Calculated properties

## trigonal ZnGa$_4$ON$_4$ [#156]
r2SCAN results
crystallographic density D$_x$: 6.01 g/cm3
formation energy with respect to competing phases: 5 meV atom⁻¹
cohesive energy E$_c$: 4.30 eV atom⁻¹

## orthorhombic (ClF$_4$)(BF$_4$) [#38]
r²SCAN+rVV10 results
crystallographic density D$_x$: 2.78 g/cm3
formation energy with respect to competing phases: 10 meV atom⁻¹
cohesive energy E$_c$: 3.10 eV atom⁻¹

## TlFeF4 [P21/m]
r²SCAN+U results
crystallographic density D$_x$: 5.79 g/cm3
formation energy with respect to competing phases: 6 meV atom⁻¹

## rhombohedral LiNi$_6$O$_7$ [#148]
r2SCAN results
crystallographic density D$_x$: 6.34 g/cm3
formation energy with respect to competing phases: 19 meV atom⁻¹
cohesive energy E$_c$: 4.79 eV atom⁻¹
total density of states (TDOS) at E$_F$: 0.61 per eV per atom

## rhombohedral Na$_3$CaCrRe$_3$B$_8$P$_{16}$ [#160]
HSE06 results
crystallographic density D$_x$: 4.77 g/cm3
formation energy with respect to competing phases: 99 meV atom⁻¹

## rhombohedral CaTb$_3$Sc$_4$Te$_8$ [#166]
r2SCAN results
crystallographic density D$_x$: 6.45 g/cm3
formation energy with respect to competing phases: 65 meV atom⁻¹
total density of states (TDOS) at E$_F$: 0.67 per eV per atom

## rhombohedral Mo$_8$BS$_{16}$Br$_3$ [#155]
r²SCAN+rVV10 results
crystallographic density D$_x$: 4.50 g/cm3
formation energy with respect to competing phases: 10 meV atom⁻¹
cohesive energy E$_c$: 4.78 eV atom⁻¹

## rhombohedral Hf$_3$TaC$_2$N$_2$ [#166]
r2SCAN results
crystallographic density D$_x$: 13.64 g/cm3
cohesive energy E$_c$: 7.91 eV atom⁻¹
total density of states (TDOS) at E$_F$: 0.26 per eV per atom

## orthorhombic CsCu$_2$VTe$_4$ [#40]
r²SCAN+rVV10 results
crystallographic density D$_x$: 5.55 g/cm3
cohesive energy E$_c$: 3.53 eV atom⁻¹

## hexagonal scandium arsenide (ScAs) [#187]
r2SCAN results
crystallographic density D$_x$: 4.65 g/cm3
formation energy with respect to competing phases: 313 meV atom⁻¹
total density of states (TDOS) at E$_F$: 0.08 per eV per atom

## KTl15Bi4 [P4/mmm]
r²SCAN+rVV10 results
crystallographic density D$_x$: 10.76 g/cm3
formation energy with respect to competing phases: 13 meV atom⁻¹
cohesive energy E$_c$: 2.38 eV atom⁻¹
total density of states (TDOS) at E$_F$: 0.34 per eV per atom

## orthorhombic Ge$_3$Te$_2$S$_6$ [#66]
r²SCAN+rVV10 results
crystallographic density D$_x$: 3.53 g/cm3
formation energy with respect to competing phases: 74 meV atom⁻¹
cohesive energy E$_c$: 3.49 eV atom⁻¹
total density of states (TDOS) at E$_F$: 0.10 per eV per atom

## rhombohedral Hf$_4$AsN$_4$Br$_2$ [#160]
r²SCAN+D4 results
crystallographic density D$_x$: 8.96 g/cm3
formation energy with respect to competing phases: 24 meV atom⁻¹
total density of states (TDOS) at E$_F$: 0.14 per eV per atom

## WIr2B6 [Cmcm]
r2SCAN results
crystallographic density D$_x$: 12.63 g/cm3
formation energy with respect to competing phases: 28 meV atom⁻¹
cohesive energy E$_c$: 6.83 eV atom⁻¹
total density of states (TDOS) at E$_F$: 0.20 per eV per atom

## orthorhombic Sm$_3$Ni$_6$Sb$_5$ [#59]
r²SCAN+rVV10 results
crystallographic density D$_x$: 8.91 g/cm3
formation energy with respect to competing phases: -1 meV atom⁻¹
total density of states (TDOS) at E$_F$: 0.51 per eV per atom

## orthorhombic strontium titanate (SrTiO$_3$) [#46]
r2SCAN results
crystallographic density D$_x$: 5.10 g/cm3
formation energy with respect to competing phases: -47 meV atom⁻¹
cohesive energy E$_c$: 6.45 eV atom⁻¹
observed: SrTiO3 (Pm-3m): density = 5.123 g/cm³ (298 K)